DFT results

According to phonons alone in r²SCAN, at 300 K, Tb₂Ni₆GaAl₉ (space group P6/mmm) has a r2SCAN electron mean free path at 300 K of 12.3 nm. According to r2SCAN, Y₂O₂Te (space group I4/mmm) has a K_0 of 86 GPa. At the Boltzmann equation in r²SCAN level, Li₃Nd₂BiTe₂O₁₂ (space group I4₁/acd) (temperature: 300) shows a r2SCAN BTE lattice thermal conductivity at 300 K, averaged over x, y and z of 2.55 W/(m·K), a κ_lat along the lowest-conductivity axis (T = 300 K, BTE, r²SCAN) of 2.52 W/(m·K), a ratio of κ_L in the most conductive direction to that in the least conductive at 300 K (Boltzmann transport, r²SCAN) of 1.04, a mean relative phonon linewidth at 300 K (r2SCAN) of 2.7 % and an off-diagonal share of κ_lat at 300 K with the r2SCAN meta-GGA of 25 %. At the r2SCAN level, Pd2AuZn (space group P4/mmm) shows a formation enthalpy of -0.35 eV per atom. At the r²SCAN+rVV10 level, Ba₆O₅ (space group P4/mmm) shows an elastic shear modulus of 31 GPa and a modulus of elasticity in tension of 80 GPa. At the r²SCAN+rVV10 level, the (22-1) surface of KSbS2 (space group C2/c) shows a surface energy of 0.32 J/m^2. At the r2SCAN level, NaPbZrVO₆ (space group R3m) shows a volume per atom of 12.7 A^3/atom. At the r²SCAN+rVV10 level, CrVO₂(OH)₂(010) surface (space group P2₁/c) shows a surface energy of 1.60 J/m^2. At the PBEsol, with HSE06's band energies level, Al₂SnTe (space group I-42d) (carriers: holes) shows an acoustic-phonon share of the inverse hole mobility 1/μ_h (nearest 5%) of 20 % and a m*_DOS,h (HSE06 bands) of 0.70 m_0. According to HSE06, BiAsO₃ (space group P2₁/c) has a net spin moment of 0.00 μB per atom. At the phonons at Γ and the response to a field (r²SCAN+rVV10) level, Sr₃LaBi₃ (space group R3c) (temperature: 600, bands: hse06, carriers: electrons, doping: 19) shows a static relative permittivity supplied to AMSET of 23.1 and a polar phonon effective energy ħω_eff of 15 meV. At the r²SCAN+rVV10 level, the (110) surface of CdZnIn4Sn2As8 (space group P-42m) shows a surface energy of 0.71 J/m^2. According to r2SCAN, CaZn₂(10-10) surface (space group P6₃/mmc) has a surface energy of 0.77 J/m^2. According to r²SCAN+rVV10, RbAgH₃ (space group I4/mmm) has a pressure coefficient of the mean refractive index of 292.71 10⁻³ per GPa, a maximum stress-optic constant C of 1355.4 per TPa, a maximum acousto-optic figure of merit M_2 for longitudinal waves of 13901.6 10⁻¹⁵ s³/kg and a Brillouin figure (n⁷p²/ρv)_max of 89338.2 10⁻⁹ m² s/kg. According to isotropic Eliashberg theory in PBEsol, Hf₂Nb₉Tc (space group P4/mmm) has a T_c (isotropic Migdal–Eliashberg) of 12.5 K. At the r²SCAN+rVV10 level, ScTe (space group P-6m2) shows a formation enthalpy of -1.30 eV per atom. At the r²SCAN+U level, CaV₂O₆ (space group C2/m) shows a volume per atom of 12.3 A^3/atom. At the r²SCAN+rVV10 level, CaCo₂SiO₆(10-1) surface (space group C2/m) (without spin polarization) shows a surface energy of 1.39 J/m^2. At the r²SCAN+rVV10 level, Ta2Ru4CdGe (space group I41/amd) shows a net spin moment of 0.00 μB per atom. At the r2SCAN level, AgBe₂AlTe₄(001) surface (space group I-42m) shows a surface energy of 0.45 J/m^2. At the r2SCAN level, KSrBi (space group Pnma) shows a formation enthalpy of -0.89 eV per atom. According to r²SCAN+U, Cu₂PtO₃ (space group Cccm) has a density of 8.93 g/cm³ and a formation energy with respect to competing phases of -3 meV atom⁻¹. At the HSE06 level, Al2SnO5 (space group C2/c) shows a calculated electronic band gap of 5.17 eV. According to r2SCAN, HfAuSn (space group F-43m) has a net spin moment of 0.00 μB per atom. At the r²SCAN+rVV10 level, NaAlGe₅ (space group P1) shows a net spin moment of 0.00 μB per atom. According to r²SCAN+rVV10, Rb2NaSbSe2S2 (space group Fmm2) has a lowest eigenvalue of the piezoelectric strain tensor d_3jk (field along polar axis 3) of -26.4 pC/N and a maximum thickness-shear electromechanical coupling coefficient k² of 44.2 %. According to r2SCAN, Ir₂Pt₆BeSi₃(10-14) surface (space group R3m) has a surface energy of 1.96 J/m^2. According to r2SCAN, Cu₂In₆O₅Br₅ (space group Immm) has a density of 5.54 g/cm³, a formation energy with respect to competing phases of 57 meV atom⁻¹, a cohesive energy E_c of 3.58 eV per atom and a density of states at the Fermi level of 0.08 per eV per atom. According to r²SCAN+rVV10, CsAu₉Ga₁₆ (space group P4/mmm) has a K_0 of 46 GPa. At the r2SCAN level, Cu₇O₈ (space group Immm) shows a formation enthalpy of -0.66 eV per atom. According to r2SCAN, SrAl₂GeO₆ (space group R-3) has an elastic shear modulus of 69 GPa and a modulus of elasticity in tension of 175 GPa. According to r2SCAN, Ta₂VRe₂(001) surface (space group Cmcm) has a surface energy of 3.23 J/m^2.